{"formula": "CuPt-type AlInP2", "case": "(11-20) slab, d_slab = 6.1 Å", "xc": "WC", "electron affinity [eV]": 5.0}
{"formula": "CuI", "sg": "P3m1, #156", "case": "two-dimensional structure, number of layers: 1", "xc": "DFT (LDA)", "electron affinity [eV]": 3.0, "measured": "CuI (F-43m): electron affinity = 3 eV"}
{"formula": "BiSbTe3", "sg": "R3m", "case": "sheet, 2 layers", "xc": "PBE+D3(BJ)", "remark": "doubtful", "electron affinity [eV]": 4.4}
{"formula": "Ga2AsSb", "sg": "P3m1, #156", "case": "(11-20) slab, d_slab = 4.2 Å", "xc": "HSE06+D4", "electron affinity [eV]": 3.5}
{"formula": "AlGaInAs3", "sg": "Imm2, #44", "case": "(100) slab, d_slab = 6.2 Å", "xc": "DFT-PBE", "electron affinity [eV]": 4.7}
{"formula": "ZnSiN2", "sg": "R3m, #160", "case": "(11-20) slab, d_slab = 9.1 Å", "xc": "PBE+D3(BJ)", "electron affinity [eV]": 4.1}
{"formula": "Ca2Sr3O5", "sg": "C2/m, #12", "case": "(010) slab, d_slab = 5.2 Å", "xc": "DFT (LDA)", "electron affinity [eV]": 2.1}
{"formula": "PtZrS2Se2", "case": "I_S (next to 1 Pt and 2 Zr) in a sheet, 12.5% I substitution", "xc": "DFT (r2SCAN)", "remark": "doubtful", "electron affinity [eV]": 5.3}
{"formula": "fergusonite NbYO4", "sg": "C2/c, #15", "case": "(010) slab, d_slab = 16.6 Å", "xc": "DFT-PBE", "electron affinity [eV]": 3.7}
{"formula": "baddeleyite-type TiO2", "sg": "P2_1/c, #14", "case": "(001) slab, d_slab = 5.0 Å", "xc": "DFT-PBE", "electron affinity [eV]": 4.6, "measured": "TiO2 (rutile, P42/mnm): electron affinity = 3.9 eV (approximate)"}
{"formula": "YNaS2", "sg": "R-3m, #166", "case": "(11-20) slab, d_slab = 8.0 Å", "xc": "BLYP", "electron affinity [eV]": 2.1}
{"formula": "MoWSe4", "sg": "Pmma, #51", "case": "two-dimensional structure, 2L", "xc": "r²SCAN+rVV10", "electron affinity [eV]": 4.0}
{"formula": "AlTaO4", "sg": "Pbcn", "case": "(010) surface, 11.3 Å film", "xc": "DFT-PBEsol", "electron affinity [eV]": 3.8}
{"formula": "α-cristobalite SiO2", "sg": "P41212", "case": "(001) surface, 7.0 Å film", "xc": "DFT (r2SCAN)", "electron affinity [eV]": 4.2, "measured": "SiO2 (amorphous): electron affinity = 0.9 eV (300 K, approximate)"}
{"formula": "Mo2WS4Se2", "sg": "Cm, #8", "case": "two-dimensional structure, 2L", "xc": "HSE06@PBE", "remark": "doubtful", "electron affinity [eV]": 3.6}
{"formula": "cubic LiI", "case": "(110) slab, d_slab = 6.4 Å", "xc": "DFT-PBE", "electron affinity [eV]": 2.3, "measured": "LiI (Fm-3m): electron affinity = 1.4 eV"}
{"formula": "NbInP2Br2", "sg": "Pm, #6", "case": "two-dimensional structure, 2L", "xc": "DFT (LDA)", "remark": "doubtful", "electron affinity [eV]": 5.8}
{"formula": "SnSi2", "sg": "I-4m2, #119", "case": "(100) slab, H-terminated 4.1 Å slab", "xc": "DFT (r2SCAN)", "electron affinity [eV]": 3.4}
{"formula": "Hg2Cd3Se5", "sg": "I-4m2, #119", "case": "(100) slab, d_slab = 4.3 Å", "xc": "DFT-PBEsol", "electron affinity [eV]": 4.1}
{"formula": "c-Na3SbS4", "case": "(001) slab, d_slab = 7.1 Å", "xc": "DFT (LDA)", "electron affinity [eV]": 4.4}
{"formula": "IrTaTe4", "case": "Nb_Ta in a sheet, 25% Nb substitution", "xc": "hybrid DFT (HSE06)", "electron affinity [eV]": 4.5}
{"formula": "CaFCl", "sg": "P6_3/mmc, #194", "case": "(11-20) slab, d_slab = 7.8 Å", "xc": "HSE06@PBE", "electron affinity [eV]": 1.4}
{"formula": "AlYO3", "sg": "R-3c, #167", "case": "(11-20) slab, d_slab = 5.3 Å", "xc": "DFT-PBE", "electron affinity [eV]": 2.3}
{"formula": "TiSiO4", "sg": "Pmn2_1, #31", "case": "(010) slab, d_slab = 9.0 Å", "xc": "HSEsol", "electron affinity [eV]": 4.4}
{"formula": "TiBa2O4", "sg": "I4/mmm, #139", "case": "(001) slab, d_slab = 6.7 Å", "xc": "hybrid DFT (HSE06)", "electron affinity [eV]": 1.0}
{"formula": "GeSi4C", "sg": "Cm", "case": "(010) surface, 3.6 Å film", "xc": "DFT (LDA)", "electron affinity [eV]": 4.4}
{"formula": "marcasite-type OsP2", "case": "(010) slab, d_slab = 14.7 Å", "xc": "WC", "electron affinity [eV]": 4.9}
{"formula": "polar orthorhombic ZrO2", "case": "(100) slab, d_slab = 5.3 Å", "xc": "DFT-PBEsol", "electron affinity [eV]": 3.6, "measured": "ZrO2 (phase not stated): electron affinity = 2.5 eV"}
{"formula": "Sn3ZrSe8", "sg": "P-3m1, #164", "case": "two-dimensional structure, number of layers: 1", "xc": "hybrid DFT (HSE06)", "electron affinity [eV]": 5.7}
{"formula": "Ga3PAsSb", "sg": "P3m1", "case": "(11-20) surface, 8.1 Å film", "xc": "DFT (r2SCAN)", "electron affinity [eV]": 4.0}
{"formula": "rock-salt SnTe", "case": "(001) slab, d_slab = 12.5 Å", "xc": "rSCAN", "electron affinity [eV]": 3.5, "measured": "SnTe (cubic, Fm-3m): electron affinity = 4.5 eV (298 K)"}
{"formula": "chalcopyrite GaCuSe2", "case": "(110) slab, d_slab = 4.0 Å", "xc": "PBE+U", "electron affinity [eV]": 3.8, "measured": "GaCuSe2 (I-42d): electron affinity = 4 eV"}